First-principles data

m-hafnium dioxide, As$_{\mathrm{i}}$ / DD-RSH-CAM (remark: a lower state may be missing; this method missed its lab check) / upper limit of the stable charge-state range: 5 e / lowest stable charge state q: -3 e
2H-MoSe2 (P63/mmc), P on Mo's site / DD-RSH-CAM (remark: a charge may not be stable; this method missed its lab check) / upper limit of the stable charge-state range: 1 e / lowest stable charge state q: -1 e
monoclinic gallia, Cu$_{\mathrm{i}}$ / hybrid DFT (HSE06) (remark: a lower state may be missing; a charge may not be stable; the carriers may be the host's own; this method missed its lab check) / upper limit of the stable charge-state range: 3 e
B4 zinc(II) oxide, C$_{\mathrm{i}}$ / DD-RSH-CAM (remark: a lower state may be missing; a further charge may be stable; this method missed its lab check) / upper limit of the stable charge-state range: 4 e / lowest stable charge state q: 0.00 e
3C-SiC (F-43m), Li on C's site / hybrid DFT (HSE06) (remark: a further charge may be stable) / upper limit of the stable charge-state range: 3 e / lowest stable charge state q: 0.00 e
rhombohedral yttrium oxyfluoride, Zn$_{\mathrm{Y}}$ / r²SCAN with HSE06 band edges (remark: a further charge may be stable; this method missed its lab check) / upper limit of the stable charge-state range: 1 e / lowest stable charge state q: -1 e
rhombohedral barium titanium oxide (R3m, rhombohedral), Sr$_{\mathrm{Ti}}$ / hybrid DFT (HSE06) (remark: a further charge may be stable) / upper limit of the stable charge-state range: 0.00 e / lowest stable charge state q: -2 e
InAl$_{7}$N$_{8}$ (Cm, monoclinic), Cr$_{\mathrm{In}}$, alloy with an ordered atomic arrangement / hybrid DFT (HSE06) (remark: a charge may not be stable; this method missed its lab check) / upper limit of the stable charge-state range: 2 e